Relaxed structures from a DFT study of Si2H6 adsorbed on Si-terminated C54-TiSi2(111) precovered with 1.7 C6H6 per nm²

They can include metastable forms and reference structures, such as a clean host or a free molecule. Learned potentials proposed many of the starting structures, and made any amorphous part.

A slab (C18H24Si66Ti32), relaxed in rev-vdW-DF2 with the first 40 atoms held:
140
Lattice="13.9682 0 0 -5.9337 13.0041 0 0 0 25" pbc="T T F"
Si 10.981 0.555 6
Si 1.509 2.181 6
Si 6.006 3.806 6
Si 10.502 5.432 6
Si 1.03 7.057 6
Si 5.526 8.683 6
Si -3.946 10.308 6
Si 0.551 11.934 6
Si 8.08 1.548 6.934
Si -1.392 3.174 6.934
Si 3.104 4.799 6.934
Si 7.601 6.425 6.934
Si -1.871 8.05 6.934
Si 2.625 9.676 6.934
Si 7.122 11.301 6.934
Si -2.35 12.927 6.934
Ti 13.449 0.798 7.256
Ti 3.977 2.423 7.256
Ti 8.473 4.049 7.256
Ti -0.999 5.674 7.256
Ti 3.498 7.3 7.256
Ti 7.994 8.925 7.256
Ti -1.478 10.551 7.256
Ti 3.019 12.176 7.256
Ti 6.051 0.165 8.19
Ti 10.548 1.791 8.19
Ti 1.076 3.416 8.19
Ti 5.572 5.042 8.19
Ti 10.068 6.667 8.19
Ti 0.597 8.293 8.19
Ti 5.093 9.918 8.19
Ti -4.379 11.544 8.19
Si 1.948 1.04 8.512
Si 6.445 2.666 8.512
Si 10.941 4.291 8.512
Si 1.469 5.917 8.512
Si 5.965 7.542 8.512
Si -3.506 9.168 8.512
Si 0.99 10.793 8.512
Si 5.486 12.419 8.512
Si 13.006 2.083 9.448
Si 8.023 5.359 9.441
Si 8.503 0.457 9.456
Si 3.522 3.706 9.454
Si -1.444 6.957 9.46
Si 3.049 8.585 9.453
Si 7.546 10.213 9.456
Si -1.925 11.83 9.458
Si 4.324 1.296 9.724
Si 8.815 2.939 9.736
Si -0.638 4.547 9.734
Si 3.857 6.174 9.732
Si 8.36 7.81 9.738
Si -1.115 9.418 9.742
Si 3.381 11.05 9.738
Si 7.881 12.672 9.736
Si 10.953 0.663 10.518
Si 1.428 2.297 10.541
Si 5.95 3.932 10.52
Si 10.423 5.531 10.527
Si 0.964 7.169 10.534
Si 5.457 8.801 10.544
Si 0.483 12.036 10.541
Si -4.015 10.413 10.55
Ti 6.792 1.528 11.116
Ti 11.332 3.152 11.136
Ti 1.845 4.784 11.14
Ti 6.33 6.414 11.136
Ti 1.362 9.654 11.142
Ti 5.862 11.285 11.15
Ti -3.619 12.91 11.13
Ti -3.137 8.019 11.15
Ti 13.365 0.945 11.883
Ti 3.88 2.55 11.901
Ti -1.05 5.814 11.899
Ti 3.418 7.437 11.889
Ti 7.901 9.076 11.899
Ti -1.565 10.681 11.899
Ti 2.942 12.301 11.907
Ti 8.404 4.166 11.994
Si 4.692 0.211 12.228
Si 9.185 1.807 12.173
Si 8.699 6.73 12.24
Si 3.737 9.959 12.245
Si -0.27 3.475 12.288
Si 4.227 5.103 12.279
Si -0.756 8.35 12.279
Si 8.228 11.612 12.285
Si 6.062 3.666 12.85
Si 11.068 0.466 12.891
Si 1.596 2.068 12.905
Si 10.622 5.399 12.868
Si 1.13 6.981 12.899
Si 5.615 8.577 12.906
Si -3.857 10.224 12.915
Si 0.636 11.835 12.896
H 8.886 3.038 13.389
Si 8.157 4.173 14.726
H 5.914 6.467 15.204
H 7.394 3.034 15.37
H 9.516 4.08 15.401
H 8.177 7.297 15.489
H -2.272 12.165 15.46
H 5.38 0.962 15.592
H -2.717 8.213 15.649
H 3.927 9.899 15.65
C 3.364 0.186 15.692
Si 7.277 6.123 15.723
H -0.74 9.726 15.666
H 6.218 10.863 15.669
C 4.326 1.196 15.762
C -1.716 7.803 15.799
C -0.606 8.651 15.807
C 4.064 10.972 15.804
C 5.351 11.511 15.82
H -4.67 12.705 15.822
C 2.017 0.49 15.893
H 12.467 0.305 16.021
C 3.942 2.51 16.044
H -2.413 5.764 15.97
C -1.544 6.427 15.971
C 0.675 8.123 15.983
H 1.545 8.784 15.984
H 1.947 11.38 15.967
C 2.955 11.803 15.979
C 5.527 12.885 16.01
H 4.696 3.298 16.1
C -0.263 5.897 16.143
C 0.847 6.745 16.148
C 9.064 0.171 16.172
C 10.35 0.713 16.189
C 1.632 1.805 16.172
H 8.198 0.823 16.303
H 10.487 1.788 16.332
H 0.577 2.043 16.33
C 2.596 2.814 16.252
H -0.131 4.82 16.265
H 1.852 6.336 16.279
H 2.296 3.841 16.469
H 7.169 5.91 17.203

A slab (C18H24Si66Ti32), relaxed in rev-vdW-DF2 with the first 40 atoms held:
140
Lattice="13.9682 0 0 -5.9337 13.0041 0 0 0 25" pbc="T T F"
Si 10.981 0.555 6
Si 1.509 2.181 6
Si 6.006 3.806 6
Si 10.502 5.432 6
Si 1.03 7.057 6
Si 5.526 8.683 6
Si -3.946 10.308 6
Si 0.551 11.934 6
Si 8.08 1.548 6.934
Si -1.392 3.174 6.934
Si 3.104 4.799 6.934
Si 7.601 6.425 6.934
Si -1.871 8.05 6.934
Si 2.625 9.676 6.934
Si 7.122 11.301 6.934
Si -2.35 12.927 6.934
Ti 13.449 0.798 7.256
Ti 3.977 2.423 7.256
Ti 8.473 4.049 7.256
Ti -0.999 5.674 7.256
Ti 3.498 7.3 7.256
Ti 7.994 8.925 7.256
Ti -1.478 10.551 7.256
Ti 3.019 12.176 7.256
Ti 6.051 0.165 8.19
Ti 10.548 1.791 8.19
Ti 1.076 3.416 8.19
Ti 5.572 5.042 8.19
Ti 10.068 6.667 8.19
Ti 0.597 8.293 8.19
Ti 5.093 9.918 8.19
Ti -4.379 11.544 8.19
Si 1.948 1.04 8.512
Si 6.445 2.666 8.512
Si 10.941 4.291 8.512
Si 1.469 5.917 8.512
Si 5.965 7.542 8.512
Si -3.506 9.168 8.512
Si 0.99 10.793 8.512
Si 5.486 12.419 8.512
Si 3.053 8.584 9.448
Si -1.926 11.86 9.443
Si 8.506 0.454 9.46
Si 12.998 2.082 9.452
Si 3.527 3.711 9.454
Si 8.025 5.328 9.458
Si -1.446 6.955 9.459
Si 7.538 10.205 9.452
Si 4.343 1.306 9.735
Si 8.833 2.919 9.739
Si -0.632 4.545 9.743
Si 3.866 6.171 9.741
Si 8.342 7.794 9.727
Si -1.14 9.439 9.735
Si 3.379 11.046 9.73
Si 7.872 12.676 9.733
Si 10.92 0.665 10.54
Si 1.431 2.301 10.533
Si 5.935 3.918 10.538
Si 10.433 5.533 10.547
Si 1.008 7.157 10.519
Si 5.443 8.795 10.537
Si -3.997 10.442 10.516
Si 0.463 12.031 10.537
Ti 6.811 1.522 11.148
Ti 11.315 3.153 11.14
Ti 6.335 6.407 11.136
Ti -3.163 8.035 11.113
Ti 1.38 9.651 11.132
Ti 5.862 11.28 11.137
Ti -3.623 12.923 11.135
Ti 1.845 4.777 11.153
Ti 13.372 0.935 11.9
Ti 3.886 2.568 11.89
Ti 8.387 4.179 11.906
Ti -1.078 5.804 11.901
Ti 3.421 7.445 11.896
Ti 7.903 9.048 11.898
Ti 2.958 12.309 11.889
Ti -1.551 10.677 11.979
Si -0.791 8.326 12.2
Si 4.678 0.223 12.262
Si 9.198 1.845 12.257
Si -0.281 3.462 12.273
Si 4.216 5.101 12.29
Si 8.706 6.712 12.257
Si 3.746 9.975 12.287
Si 8.253 11.601 12.273
Si -3.89 10.143 12.839
Si 11.071 0.452 12.898
Si 1.605 2.09 12.894
Si 6.09 3.707 12.9
Si 10.596 5.343 12.907
Si 1.102 6.983 12.883
Si 5.622 8.589 12.899
Si 0.671 11.91 12.884
H -1.077 9.518 13.374
Si -2.092 10.835 14.688
H -2.744 12.135 15.091
H -2.99 7.799 15.306
H -0.746 10.876 15.384
H 7.67 0.452 15.557
H 11.805 3.024 15.653
H -0.395 4.765 15.667
H 1.784 9.633 15.712
H 3.663 11.265 15.733
H 5.34 1.284 15.791
C 7.487 1.508 15.768
H 9.583 2.024 15.777
C -1.119 2.733 15.79
C -0.125 3.715 15.794
C 2.812 9.28 15.823
C 3.867 10.196 15.833
H 12.413 0.622 15.938
C 13.192 1.388 15.942
C 6.179 1.976 15.898
C 8.56 2.393 15.887
C 1.214 3.348 15.946
H 1.995 4.113 15.934
H 2.249 7.198 15.939
C 3.074 7.913 15.942
Si -3.211 9.144 15.93
H 9.279 9.369 16.017
C 5.183 9.746 15.961
H 6.011 10.459 15.959
C 0.562 1.019 16.092
C 1.558 2 16.092
C 8.328 3.747 16.142
H 4.593 6.391 16.146
C 4.389 7.46 16.066
C 5.445 8.376 16.074
H 2.606 1.71 16.205
C 5.945 3.331 16.155
H 9.168 4.441 16.23
H 6.477 8.027 16.168
H -5.099 12.971 16.197
H 4.921 3.696 16.259
C 7.02 4.215 16.279
H 6.839 5.274 16.476
H -2.675 9.103 17.329

A slab (C18H24Si66Ti32), relaxed in rev-vdW-DF2 with the first 40 atoms held:
140
Lattice="13.9682 0 0 -5.9337 13.0041 0 0 0 25" pbc="T T F"
Si 10.981 0.555 6
Si 1.509 2.181 6
Si 6.006 3.806 6
Si 10.502 5.432 6
Si 1.03 7.057 6
Si 5.526 8.683 6
Si -3.946 10.308 6
Si 0.551 11.934 6
Si 8.08 1.548 6.934
Si -1.392 3.174 6.934
Si 3.104 4.799 6.934
Si 7.601 6.425 6.934
Si -1.871 8.05 6.934
Si 2.625 9.676 6.934
Si 7.122 11.301 6.934
Si -2.35 12.927 6.934
Ti 13.449 0.798 7.256
Ti 3.977 2.423 7.256
Ti 8.473 4.049 7.256
Ti -0.999 5.674 7.256
Ti 3.498 7.3 7.256
Ti 7.994 8.925 7.256
Ti -1.478 10.551 7.256
Ti 3.019 12.176 7.256
Ti 6.051 0.165 8.19
Ti 10.548 1.791 8.19
Ti 1.076 3.416 8.19
Ti 5.572 5.042 8.19
Ti 10.068 6.667 8.19
Ti 0.597 8.293 8.19
Ti 5.093 9.918 8.19
Ti -4.379 11.544 8.19
Si 1.948 1.04 8.512
Si 6.445 2.666 8.512
Si 10.941 4.291 8.512
Si 1.469 5.917 8.512
Si 5.965 7.542 8.512
Si -3.506 9.168 8.512
Si 0.99 10.793 8.512
Si 5.486 12.419 8.512
Si 13.008 2.083 9.45
Si 8.022 5.363 9.439
Si 8.502 0.457 9.454
Si 3.525 3.703 9.454
Si -1.444 6.959 9.459
Si 3.048 8.585 9.454
Si 7.543 10.215 9.455
Si -1.924 11.832 9.459
Si 4.328 1.292 9.729
Si 8.813 2.942 9.731
Si -0.638 4.546 9.73
Si 3.854 6.172 9.731
Si 8.361 7.812 9.732
Si -1.114 9.422 9.744
Si 3.381 11.049 9.737
Si 7.884 12.674 9.745
Si 10.959 0.661 10.522
Si 1.433 2.29 10.546
Si 5.951 3.932 10.526
Si 10.424 5.533 10.531
Si 0.966 7.168 10.547
Si 5.453 8.799 10.537
Si -4.014 10.417 10.532
Si 0.482 12.036 10.539
Ti 6.792 1.526 11.11
Ti 11.332 3.155 11.132
Ti 1.842 4.78 11.133
Ti 6.328 6.415 11.139
Ti 1.365 9.658 11.145
Ti -3.616 12.906 11.136
Ti -3.137 8.023 11.152
Ti 5.859 11.281 11.153
Ti 13.373 0.949 11.894
Ti 3.883 2.553 11.896
Ti -1.056 5.818 11.888
Ti 3.419 7.436 11.889
Ti 7.898 9.073 11.894
Ti -1.56 10.686 11.908
Ti 2.939 12.303 11.899
Ti 8.401 4.165 11.994
Si 9.184 1.806 12.152
Si 8.701 6.728 12.226
Si 4.69 0.216 12.256
Si -0.272 3.481 12.28
Si 4.223 5.1 12.274
Si -0.755 8.352 12.272
Si 3.737 9.961 12.251
Si 8.219 11.615 12.299
Si 11.07 0.48 12.889
Si 1.6 2.096 12.914
Si 6.06 3.658 12.861
Si 10.622 5.395 12.877
Si 1.132 6.975 12.91
Si 5.609 8.595 12.901
Si -3.871 10.215 12.88
Si 0.64 11.853 12.902
H 8.887 3.045 13.389
Si 8.229 4.1 14.745
H 5.992 6.386 15.136
H -3.433 12.527 15.215
H 4.113 1.407 15.42
H 7.462 2.958 15.37
H 9.597 4.001 15.394
H -1.322 4.86 15.416
H 8.247 7.236 15.406
H 3.006 12.131 15.426
H 1.112 5.335 15.626
H 2.426 9.717 15.614
C -2.424 12.342 15.592
C 4.416 0.395 15.703
C -0.637 4.07 15.733
Si 7.349 6.069 15.685
C 3.766 11.408 15.735
C 3.44 10.055 15.842
H 11.772 2.588 15.908
C 0.729 4.338 15.855
H -2.742 10.22 15.855
C -2.034 11.047 15.941
H 5.316 12.899 15.919
C -1.127 2.792 16.011
C 5.067 11.839 16.003
C 5.713 0.157 16.165
H 6.423 0.983 16.247
C 4.417 9.132 16.223
C 1.605 3.329 16.259
H 4.167 8.072 16.302
C -0.251 1.785 16.421
H 2.673 3.54 16.355
C -0.738 10.808 16.405
C 6.047 10.916 16.372
C 1.113 2.053 16.55
C 5.72 9.562 16.485
C 0.167 11.866 16.52
H 13.337 0.787 16.649
H 7.069 11.247 16.57
H -0.435 9.796 16.682
H 6.486 8.841 16.777
H 1.795 1.269 16.882
H 1.173 11.682 16.898
H 7.226 5.929 17.172

A slab (C18H24Si66Ti32), relaxed in rev-vdW-DF2 with the first 40 atoms held:
140
Lattice="13.9682 0 0 -5.9337 13.0041 0 0 0 25" pbc="T T F"
Si 10.981 0.555 6
Si 1.509 2.181 6
Si 6.006 3.806 6
Si 10.502 5.432 6
Si 1.03 7.057 6
Si 5.526 8.683 6
Si -3.946 10.308 6
Si 0.551 11.934 6
Si 8.08 1.548 6.934
Si -1.392 3.174 6.934
Si 3.104 4.799 6.934
Si 7.601 6.425 6.934
Si -1.871 8.05 6.934
Si 2.625 9.676 6.934
Si 7.122 11.301 6.934
Si -2.35 12.927 6.934
Ti 13.449 0.798 7.256
Ti 3.977 2.423 7.256
Ti 8.473 4.049 7.256
Ti -0.999 5.674 7.256
Ti 3.498 7.3 7.256
Ti 7.994 8.925 7.256
Ti -1.478 10.551 7.256
Ti 3.019 12.176 7.256
Ti 6.051 0.165 8.19
Ti 10.548 1.791 8.19
Ti 1.076 3.416 8.19
Ti 5.572 5.042 8.19
Ti 10.068 6.667 8.19
Ti 0.597 8.293 8.19
Ti 5.093 9.918 8.19
Ti -4.379 11.544 8.19
Si 1.948 1.04 8.512
Si 6.445 2.666 8.512
Si 10.941 4.291 8.512
Si 1.469 5.917 8.512
Si 5.965 7.542 8.512
Si -3.506 9.168 8.512
Si 0.99 10.793 8.512
Si 5.486 12.419 8.512
Si 8.506 0.455 9.446
Si 3.538 3.731 9.449
Si 12.989 2.075 9.452
Si 8.031 5.332 9.459
Si -1.449 6.957 9.452
Si 3.047 8.588 9.453
Si 7.544 10.206 9.455
Si -1.928 11.837 9.454
Si 4.327 1.31 9.746
Si 8.833 2.918 9.734
Si -0.645 4.545 9.72
Si 3.86 6.184 9.734
Si 8.355 7.795 9.734
Si -1.116 9.422 9.739
Si 3.384 11.046 9.732
Si 7.867 12.675 9.729
Si 10.892 0.665 10.547
Si 1.475 2.317 10.546
Si 5.94 3.908 10.534
Si 10.435 5.539 10.536
Si 0.952 7.18 10.537
Si 5.456 8.791 10.54
Si -4.014 10.406 10.544
Si 0.501 12.034 10.52
Ti 6.832 1.517 11.114
Ti 11.315 3.154 11.14
Ti 1.829 4.807 11.119
Ti 6.331 6.404 11.138
Ti -3.136 8.025 11.137
Ti 1.361 9.657 11.144
Ti 5.851 11.282 11.13
Ti -3.628 12.904 11.12
Ti 13.348 0.903 11.91
Ti 8.405 4.181 11.895
Ti -1.076 5.799 11.886
Ti 3.41 7.448 11.898
Ti 7.906 9.051 11.893
Ti -1.562 10.674 11.9
Ti 2.934 12.321 11.879
Ti 3.92 2.535 11.998
Si 4.662 0.196 12.245
Si -0.228 3.452 12.227
Si 8.223 11.572 12.248
Si 9.178 1.848 12.295
Si 4.197 5.109 12.259
Si 8.712 6.717 12.264
Si -0.768 8.335 12.273
Si 3.732 9.98 12.273
Si 11.061 0.453 12.905
Si 1.539 1.895 12.864
Si 6.107 3.775 12.886
Si 10.591 5.343 12.898
Si 1.119 6.955 12.891
Si 5.61 8.609 12.905
Si -3.857 10.201 12.904
Si 0.636 11.849 12.874
H 2.86 2.527 13.592
Si 4.815 1.724 14.509
H 6.293 1.521 14.739
H -0.85 5.04 15.147
H -3.472 12.573 15.119
H 11.526 3.134 15.278
H 6.495 6.387 15.252
H 8.229 8.172 15.278
H 4.469 2.877 15.427
H 3.193 11.678 15.36
C -0.507 4.068 15.512
H 1.439 9.918 15.456
C 12.564 3 15.595
C 7.504 6.162 15.605
C 8.479 7.162 15.613
C 3.461 10.658 15.644
H -1.281 11.671 15.616
C 2.475 9.67 15.702
Si -2.121 12.908 15.675
H 1.534 4.723 15.802
C 0.827 3.892 15.884
C 4.787 10.339 15.945
H 5.561 11.109 15.888
H 7.062 4.088 16.021
C 7.825 4.869 16.026
C 9.778 6.87 16.037
H -3.426 7.651 16.034
H 12.298 0.923 16.123
C 12.998 1.759 16.062
H 2.042 7.594 16.112
C 2.814 8.364 16.063
C 5.126 9.033 16.308
C 0.361 1.584 16.446
C 1.261 2.65 16.354
C 4.139 8.046 16.368
C 9.122 4.577 16.452
C 10.098 5.577 16.457
H 6.16 8.786 16.556
H 2.301 2.517 16.658
H 4.405 7.026 16.656
H 0.702 0.615 16.814
H 9.372 3.567 16.784
H 11.11 5.348 16.796
H 3.628 0.263 17.121

A slab (C18H24Si66Ti32), relaxed in rev-vdW-DF2 with the first 40 atoms held:
140
Lattice="13.9682 0 0 -5.9337 13.0041 0 0 0 25" pbc="T T F"
Si 10.981 0.555 6
Si 1.509 2.181 6
Si 6.006 3.806 6
Si 10.502 5.432 6
Si 1.03 7.057 6
Si 5.526 8.683 6
Si -3.946 10.308 6
Si 0.551 11.934 6
Si 8.08 1.548 6.934
Si -1.392 3.174 6.934
Si 3.104 4.799 6.934
Si 7.601 6.425 6.934
Si -1.871 8.05 6.934
Si 2.625 9.676 6.934
Si 7.122 11.301 6.934
Si -2.35 12.927 6.934
Ti 13.449 0.798 7.256
Ti 3.977 2.423 7.256
Ti 8.473 4.049 7.256
Ti -0.999 5.674 7.256
Ti 3.498 7.3 7.256
Ti 7.994 8.925 7.256
Ti -1.478 10.551 7.256
Ti 3.019 12.176 7.256
Ti 6.051 0.165 8.19
Ti 10.548 1.791 8.19
Ti 1.076 3.416 8.19
Ti 5.572 5.042 8.19
Ti 10.068 6.667 8.19
Ti 0.597 8.293 8.19
Ti 5.093 9.918 8.19
Ti -4.379 11.544 8.19
Si 1.948 1.04 8.512
Si 6.445 2.666 8.512
Si 10.941 4.291 8.512
Si 1.469 5.917 8.512
Si 5.965 7.542 8.512
Si -3.506 9.168 8.512
Si 0.99 10.793 8.512
Si 5.486 12.419 8.512
Si 8.507 0.456 9.458
Si 13.003 2.079 9.456
Si 3.531 3.705 9.457
Si 8.027 5.332 9.456
Si -1.446 6.956 9.456
Si 3.053 8.584 9.455
Si 7.546 10.208 9.457
Si -1.922 11.832 9.456
Si 4.336 1.295 9.742
Si 8.834 2.92 9.736
Si -0.64 4.544 9.737
Si 3.857 6.17 9.734
Si 8.353 7.798 9.741
Si -1.119 9.421 9.735
Si 3.379 11.048 9.742
Si 7.875 12.672 9.736
Si 10.915 0.665 10.539
Si 1.444 2.29 10.542
Si 5.938 3.916 10.537
Si 10.435 5.541 10.545
Si 0.961 7.169 10.536
Si 5.46 8.793 10.54
Si -4.014 10.42 10.53
Si 0.487 12.048 10.537
Ti 6.817 1.531 11.14
Ti 11.314 3.153 11.135
Ti 1.839 4.78 11.132
Ti 6.336 6.403 11.139
Ti -3.135 8.031 11.138
Ti 1.362 9.656 11.13
Ti 5.859 11.282 11.14
Ti -3.612 12.904 11.136
Ti 13.363 0.938 11.894
Ti 3.894 2.566 11.907
Ti 8.389 4.192 11.894
Ti -1.083 5.812 11.898
Ti 3.411 7.443 11.891
Ti 7.915 9.067 11.909
Ti -1.558 10.692 11.895
Ti 2.939 12.32 11.906
Si 4.688 0.227 12.281
Si 9.193 1.852 12.265
Si -0.285 3.475 12.276
Si 4.208 5.101 12.265
Si 8.707 6.727 12.274
Si -0.762 8.355 12.265
Si 3.727 9.98 12.28
Si 8.238 11.602 12.266
Si 11.069 0.468 12.904
Si 1.593 2.077 12.899
Si 6.09 3.736 12.9
Si 10.59 5.341 12.907
Si 1.115 6.959 12.889
Si 5.607 8.586 12.894
Si -3.85 10.221 12.89
Si 0.635 11.839 12.892
H 1.532 9.379 15.054
H -1.92 7.686 15.196
H 7.304 1.998 15.253
H 9.317 3.45 15.417
H 3.299 6.643 15.36
H 7.719 12.896 15.432
H 1.873 4.609 15.507
H 6.25 10.888 15.507
C 8.247 1.583 15.616
C 9.379 2.397 15.702
C 2.939 4.546 15.74
C 3.74 5.687 15.653
C 7.321 10.787 15.698
C 8.147 11.914 15.652
H 5.735 6.494 15.843
H -3.798 12.659 15.807
C 5.107 5.604 15.929
C -4.448 11.783 15.865
H 1.503 12.607 15.902
C 8.325 0.234 15.969
H 7.225 8.65 15.992
C 7.87 9.53 15.962
C 10.592 1.859 16.137
C 3.504 3.324 16.112
H -0.139 6.298 16.102
C -3.899 10.523 16.124
H -0.199 10.689 16.142
H 2.878 2.432 16.181
H 11.48 2.493 16.198
Si 0.591 9.418 16.213
C 9.243 9.397 16.177
C 5.673 4.382 16.3
Si -0.88 7.586 16.264
H -2.823 10.423 16.283
C 4.869 3.242 16.396
H 9.672 8.413 16.375
C 3.603 12.7 16.406
C 10.67 0.508 16.49
H 6.741 4.318 16.521
H 5.309 2.288 16.694
H 3.664 11.645 16.683
H 11.615 0.09 16.842
H 1.394 9.445 17.476
H -1.57 7.572 17.592

A slab (C18H24Si66Ti32), relaxed in rev-vdW-DF2 with the first 40 atoms held:
140
Lattice="13.9682 0 0 -5.9337 13.0041 0 0 0 27.5" pbc="T T F"
Si 10.981 0.555 6
Si 1.509 2.181 6
Si 6.006 3.806 6
Si 10.502 5.432 6
Si 1.03 7.057 6
Si 5.526 8.683 6
Si -3.946 10.308 6
Si 0.551 11.934 6
Si 8.08 1.548 6.934
Si -1.392 3.174 6.934
Si 3.104 4.799 6.934
Si 7.601 6.425 6.934
Si -1.871 8.05 6.934
Si 2.625 9.676 6.934
Si 7.122 11.301 6.934
Si -2.35 12.927 6.934
Ti 13.449 0.798 7.256
Ti 3.977 2.423 7.256
Ti 8.473 4.049 7.256
Ti -0.999 5.674 7.256
Ti 3.498 7.3 7.256
Ti 7.994 8.925 7.256
Ti -1.478 10.551 7.256
Ti 3.019 12.176 7.256
Ti 6.051 0.165 8.19
Ti 10.548 1.791 8.19
Ti 1.076 3.416 8.19
Ti 5.572 5.042 8.19
Ti 10.068 6.667 8.19
Ti 0.597 8.293 8.19
Ti 5.093 9.918 8.19
Ti -4.379 11.544 8.19
Si 1.948 1.04 8.512
Si 6.445 2.666 8.512
Si 10.941 4.291 8.512
Si 1.469 5.917 8.512
Si 5.965 7.542 8.512
Si -3.506 9.168 8.512
Si 0.99 10.793 8.512
Si 5.486 12.419 8.512
Si 8.508 0.454 9.456
Si 13.003 2.079 9.458
Si 3.531 3.706 9.456
Si 8.025 5.33 9.456
Si -1.444 6.956 9.455
Si 3.05 8.585 9.456
Si 7.548 10.207 9.456
Si -1.925 11.832 9.456
Si 4.336 1.293 9.738
Si 8.832 2.92 9.741
Si -0.641 4.543 9.733
Si 3.855 6.174 9.733
Si 8.354 7.795 9.738
Si -1.12 9.422 9.739
Si 3.381 11.048 9.739
Si 7.874 12.673 9.739
Si 10.916 0.667 10.547
Si 1.442 2.29 10.549
Si 5.944 3.916 10.548
Si 10.429 5.543 10.527
Si 0.961 7.173 10.534
Si 5.461 8.793 10.544
Si -4.01 10.417 10.543
Si 0.482 12.044 10.53
Ti 6.817 1.523 11.136
Ti 11.313 3.157 11.139
Ti 1.84 4.782 11.133
Ti 6.339 6.407 11.136
Ti -3.135 8.026 11.136
Ti 1.361 9.658 11.139
Ti 5.86 11.28 11.134
Ti -3.612 12.906 11.134
Ti 13.364 0.936 11.904
Ti 3.89 2.562 11.897
Ti 8.393 4.188 11.909
Ti -1.078 5.812 11.891
Ti 3.412 7.436 11.904
Ti 7.91 9.064 11.898
Ti -1.56 10.691 11.907
Ti 2.937 12.316 11.899
Si 4.223 5.095 12.245
Si 4.69 0.224 12.275
Si 9.19 1.847 12.27
Si -0.282 3.474 12.265
Si 8.715 6.726 12.276
Si -0.764 8.348 12.271
Si 3.734 9.976 12.275
Si 8.232 11.602 12.273
Si 11.069 0.45 12.908
Si 1.598 2.081 12.912
Si 6.094 3.692 12.908
Si 10.598 5.349 12.883
Si 1.113 6.951 12.895
Si 5.616 8.586 12.904
Si -3.858 10.202 12.898
Si 0.644 11.853 12.888
H 3.368 3.969 15.349
H 0.9 4.17 15.563
C 2.922 4.925 15.634
H 2.937 0.785 15.708
H 4.817 5.951 15.744
H 9.074 8.215 15.706
C 3.824 0.159 15.826
H 5.189 1.835 15.84
C 1.537 5.036 15.757
H 7.099 6.711 15.768
C 9.211 7.14 15.843
H -3.228 11.316 15.829
C 5.088 0.748 15.901
C 3.734 6.04 15.852
C 8.102 6.292 15.879
H -2.602 7.27 15.913
C -2.239 11.774 15.894
C 8.275 4.917 16.047
C 10.497 6.609 15.963
C -1.103 10.973 16.029
C 0.29 12.953 16.05
H 7.213 0.409 16.108
H 7.406 4.256 16.071
C 10.672 5.23 16.122
C 0.964 6.261 16.112
H -1.203 9.885 16.058
C 0.16 11.562 16.115
C 9.561 4.384 16.165
H 11.677 4.811 16.209
H -0.121 6.347 16.209
C 3.162 7.266 16.2
H 1.05 10.937 16.223
H 9.701 3.308 16.284
C 1.777 7.376 16.333
H 3.797 8.14 16.358
H 1.326 8.334 16.603
H -0.701 2.8 16.965
H 2.767 2.807 18.123
Si -0.404 2.964 18.423
H 1.766 0.644 18.581
H -0.481 4.42 18.75
Si 1.72 2.099 18.92
H 12.507 2.243 19.195
H 2.021 2.264 20.374
